Crystal	Space group	Case	Method	Theoretical E_g [eV]
Co₂NiAl₅	I4mm, tetragonal	(100)-oriented surface, slab thickness = 5.9 Å	DFT-HSE06	0.00